Ba2LuO6P (Fm-3m, #225) by DFT-PBEsol => CBM effective mass 0.41 m_0